First-principles data

According to r2SCAN meta-GGA, a (0001)-oriented surface of hexagonal TiZn3 intermetallic [P63/mmc] (thickness t = 10.7 Å) has a surface energy of 1.57 J/m2.

At the PET-OMAD-S (machine-learned potential) level, a (100)-oriented surface of tetragonal BaYBi intermetallic [I4/mmm] (thickness t = 9.8 Å) shows a surface energy of 0.58 J/m2.

According to HSE06 hybrid DFT, the tetragonal sodium cadmium indium sulfide NaCd2InS4 (100) surface [I-42m] (thickness t = 12.1 Å) has a surface energy of 0.56 J/m2.

According to BEEF-vdW, a (010)-oriented surface of orthorhombic MgZn6Ga2 intermetallic [Immm] (thickness t = 14.9 Å) (remark: doubtful: it includes the strain energy of another functional's geometry) has a surface energy of 0.65 J/m2.

At the SevenNet-0 (machine-learned potential) level, the rhombohedral titanium rhodium carbide Ti2RhC (11-20) surface [R-3m] (thickness t = 4.4 Å) shows a surface energy of 2.40 J/m2.

According to DFT-LDA, a (100)-oriented surface of tetragonal Ti2Ni2Sn intermetallic [P42/mnm] (thickness t = 6.7 Å) (remark: doubtful: it includes the strain energy of another functional's geometry) has a surface energy of 2.22 J/m2.

At the r²SCAN+SOC level, a (110)-oriented surface of tetragonal Zr4WZn3 intermetallic [P4/mmm] (thickness t = 9.5 Å) (remark: doubtful: it includes the strain energy of another functional's geometry) shows a surface energy of 1.92 J/m2.

At the optB88-vdW level, the (010) surface of Sb2Se3 [P21/m] (4.0 Å film) (remark: doubtful: it includes the strain energy of another functional's geometry) shows a surface energy of 0.24 J/m2.

At the OFR2 level, a (100)-oriented surface of monoclinic Ag8In3 intermetallic [C2/m] (thickness t = 13.5 Å) (remark: doubtful: it includes the strain energy of another functional's geometry) shows a surface energy of 1.01 J/m2.

According to SevenNet-0 (machine-learned potential), a (110)-oriented surface of cubic FeCoAl2 intermetallic [Fm-3m] (thickness t = 6.0 Å) has a surface energy of 1.99 J/m2.

At the r2SCAN meta-GGA level, a (010)-oriented surface of orthorhombic CoCuInBi intermetallic [Pmc21] (thickness t = 11.0 Å) (remark: doubtful: it includes the strain energy of another functional's geometry) shows a surface energy of 0.41 J/m2.

According to GGA-PBEsol, the trigonal BaBePH (11-20) surface [P3m1] (thickness t = 9.9 Å) has a surface energy of 0.65 J/m2.

At the HISS level, the monoclinic Bi3AsS3 (010) surface [P21/m] (thickness t = 10.3 Å) (remark: doubtful: it includes the strain energy of another functional's geometry) shows a surface energy of 0.49 J/m2.

At the r2SCAN meta-GGA level, the monoclinic yttrium bismuth telluride Y3BiTe2 (010) surface [C2/m] (thickness t = 13.0 Å) shows a surface energy of 0.74 J/m2.

According to GGA-PBEsol, a (10-10)-oriented surface of hexagonal UCoAl intermetallic [P-62m] (thickness t = 16.7 Å) has a surface energy of 2.06 J/m2.

According to HSE06 hybrid DFT, the monoclinic rubidium strontium tin selenide Rb2SrSn2Se4 (100) surface [C2/m] (thickness t = 7.9 Å) has a surface energy of 0.14 J/m2.